## Gd-substituted AlN in the layered hexagonal phase, kept flat, with Gd at 16.7% cation-site occupancy, epitaxially strained to the (0001) plane of the wurtzite phase at +2% biaxial strain, single Al40Gd8N48 SQS
LDA results
remark: not checked against measurements
ΔE relative to the wurtzite film: 274.4 meV per formula unit

## gas-phase reaction TaH → Ta + H
a collision-limit estimate on r²SCAN-D4//PBE0-D3(BJ) results
remark: not checked against measurements; spin-orbit coupling is treated only roughly; a ground state's spin is unsure
upper limit of log10 k∞ (k∞ in s⁻¹) at 200 °C: -12.5
upper limit of log10 k∞ (k∞ in s⁻¹) at 300 °C: -7.7
upper limit of log10 k∞ (k∞ in s⁻¹) at 400 °C: -4.3

## aluminum (111) surface, bare before adsorption, with 4.8 × 10¹⁴ H atoms/cm² adsorbed, periodic surface cell, 0.83 nm² in area
r²SCAN+rVV10 results
remark: a rebuilt layer, which a real surface needn't reach; this method missed its lab check on level shifts
work function: 4.36 eV
change in work function from the unmodified surface: 0.18 eV

## surface reaction CH3CH2CH_ads → CH3CH2C_ads + H_ads on single-crystal Pt(111)
harmonic transition-state theory on rev-vdW-DF2 results
remark: this method missed its lab check on barriers; the saddle has no imaginary mode on a rigid slab; the saddle is mainly another motion than the bond's breaking
log10 k_fwd (s⁻¹) at 200 °C: 10.9
log10 k_fwd (s⁻¹) at 300 °C: 11.2
log10 k_fwd (s⁻¹) at 400 °C: 11.4
log10 of the backward rate constant in site⁻¹ s⁻¹ at 300 °C and unit coverages: 2.9

## TiN(001)/m-HfO2(010)/TiN(001) stack with 3.7 extra O atoms per nm², O atom (bonded to 1 Mg at 1.96 Å and 2 Hf at 1.96 to 2.06 Å; bonded to the added Mg; 4.2 Å into the monoclinic HfO2(010) from the electrode's outer plane) at Mg on Hf's site (3.2 Å into the monoclinic HfO2(010) from the electrode's outer plane) in a stack
LAK ΔSCF on r²SCAN geometries results
remark: atoms' shifts narrowly missed their lab check; one small model of the interface; the shift's zero is unsure by a few tenths of an eV
O 1s binding energy shift referenced to the average in defect-free monoclinic HfO2(010) at 3–5.5 Å from the metal: -0.79 eV

## β-Ga2O3, gallium vacancy (V_Ga), on Ga bonded to 4 O at 1.84 Å on average, magnetization 3 μB per cell at charge +2 and 2 μB per cell at charge +1
HSE06 results
remark: the same atoms are lower as another defect; the spin is unsure; such values missed their lab check
effective phonon energy at charge +2, +2/+1 configuration coordinate: 31 meV
ΔE_rel at q = +1, initial geometry q = +2: 1.50 eV
HR factor, q = +1, starting at the q = +2 geometry: 39
effective phonon energy at charge +1, +2/+1 configuration coordinate: 34 meV
emission linewidth at 0 K for electron capture by the +2 charge state: 0.63 eV

## V_O near the a-HfO2/a-InGaZn4O7 interface, interface 1, depth 3.7 Å into a-HfO2, 3 hafnium neighbors
r2SCAN results
remark: one site in one model; shallow levels aren't counted; the defect moves or rebonds away from this site; a lower structure may be missing
lowest-formation-energy charge state across the whole amorphous InGaZn4O7 band gap: 2 e

## Cl/Si(001)-(2×1), Cl-covered everywhere but the reaction site, reaction GeCl2(g) → GeCl2* (addition to dangling bonds; the Ge atom bridges the two sites) at the two atoms of one dimer (bare Ge and bare Ge), slab model with a 2.36 nm² lateral cell
ωB97M-V//r²SCAN+rVV10 results
remark: not checked against measurements; one of the step's bonds has already formed
reactant adsorption energy (negative if bound): -0.77 eV